DFT results

BaGaSi [P-6m2] by r2SCAN → volumetric mass density 4.869 g/cm³, mean nearest-neighbor separation 2.815 Å, mean bond length at the Si site for 3-fold coordination 2.444 Å, mean bond length at the Ga site for 3-fold coordination 2.444 Å
CaLu2O4 [Cmcm] by r2SCAN → volumetric mass density 8.084 g/cm³, mean nearest-neighbor separation 2.206 Å, a-axis lattice constant 3.232 Å, b-axis length 10.74 Å, c-axis lattice parameter 10.74 Å, mean bond length between the Lu site and its 6 nearest neighbours 2.238 Å [experimental value: CaLu2O4 (CaFe2O4 type, Pnma): density = 8.09 g/cm³ (single crystal, X-ray diffraction)]
NaYSe$_2$ [P-3m1, no. 164] by r2SCAN → volumetric mass density 4.317 g/cm³, mean nearest-neighbor separation 2.920 Å, a-axis lattice constant 4.082 Å, c-axis lattice parameter 7.194 Å, mean bond length between the Y site and its 6 nearest neighbours 2.873 Å
WMoRu$_5$Rh [Amm2, no. 38] by r2SCAN → volumetric mass density 13.16 g/cm³, mean nearest-neighbor separation 2.671 Å, a-axis lattice constant 4.333 Å, b-axis length 5.466 Å, c-axis lattice parameter 9.460 Å, mean bond length between the Rh site and its 12 nearest neighbours 2.709 Å
Ta$_2$MoPt [Fm-3m, no. 225] by r2SCAN → volumetric mass density 16.31 g/cm³, mean nearest-neighbor separation 2.785 Å, a-axis lattice constant 6.431 Å, mean bond length between the Ta site and its 8 nearest neighbours 2.785 Å
MgCaRh$_2$Ge$_2$ [P4mm, no. 99] by r2SCAN → volumetric mass density 6.118 g/cm³, mean nearest-neighbor separation 2.629 Å, a-axis lattice constant 4.104 Å, c-axis lattice parameter 6.697 Å, mean bond length between the Mg site and its 18 nearest neighbours 3.412 Å
In$_6$Al$_2$N$_5$As$_3$ [Cm, no. 8] by r2SCAN → volumetric mass density 5.991 g/cm³, mean nearest-neighbor separation 2.178 Å, a-axis lattice constant 12.47 Å, b-axis length 3.625 Å, c-axis lattice parameter 13.01 Å, conventional-cell β 102.1 deg
Sc$_2$TiN [Immm, no. 71] by PBEsol → volumetric mass density 3.825 g/cm³, mean nearest-neighbor separation 2.115 Å, a-axis lattice constant 3.222 Å, b-axis length 4.060 Å, c-axis lattice parameter 10.07 Å, mean bond length between the Ti site and its 2 nearest neighbours 2.030 Å
Hg$_4$SSe$_3$ [R3m, no. 160] by r2SCAN → volumetric mass density 7.761 g/cm³, mean nearest-neighbor separation 2.634 Å, a-axis lattice constant 4.326 Å, c-axis lattice parameter 42.43 Å, mean bond length between the Hg site and its 4 nearest neighbours 2.651 Å
LiAg$_2$La$_3$O$_6$ [C2/m, no. 12] by r2SCAN → volumetric mass density 5.350 g/cm³, mean nearest-neighbor separation 2.079 Å, a-axis lattice constant 6.599 Å, b-axis length 11.43 Å, c-axis lattice parameter 6.440 Å, conventional-cell β 110.0 deg
Zn$_2$CuAl$_3$ [P-3m1, no. 164] by PBEsol → volumetric mass density 5.197 g/cm³, mean nearest-neighbor separation 2.640 Å, a-axis lattice constant 4.362 Å, c-axis lattice parameter 5.337 Å, mean bond length between the Zn site and its 8 nearest neighbours 2.679 Å
Sn$_3$PbGe$_4$Si$_4$ [P1, no. 1] by r2SCAN → volumetric mass density 5.180 g/cm³, mean nearest-neighbor separation 2.479 Å, a-axis lattice constant 7.212 Å, b-axis length 7.255 Å, c-axis lattice parameter 7.261 Å, mean bond length at the Sn site for 4-fold coordination 2.674 Å
RbRaF6 [Pm-3], -1% uniaxial strain along [001] by r2SCAN → volumetric mass density 5.058 g/cm³, mean nearest-neighbor separation 2.260 Å, minimum first-shell distance around Ra 2.776 Å, maximum distance from Ra to its first-shell neighbors 2.796 Å, mean transverse strain ε$_{trans}$ 0.346 %
MAX-phase V$_2$GeC by r2SCAN → volumetric mass density 6.597 g/cm³, mean nearest-neighbor separation 2.177 Å, a-axis lattice constant 3.001 Å, c-axis lattice parameter 12.04 Å, mean bond length between the V site and its 3 nearest neighbours 2.034 Å [experimental value: density = 6.49 g/cm³ (theoretical density from lattice parameters), a = 3, c = 12.25 Å (MAX phase)]
KBaHgAs [F-43m, no. 216] by HSE06 → volumetric mass density 5.764 g/cm³, mean nearest-neighbor separation 3.484 Å, a-axis lattice constant 8.045 Å, mean bond length between the K site and its 8 nearest neighbours 3.484 Å
TiMnPt$_2$ [I4/mmm, no. 139] by r2SCAN → volumetric mass density 13.68 g/cm³, mean nearest-neighbor separation 2.741 Å, mean bond length at the Mn site for 12-fold coordination 2.767 Å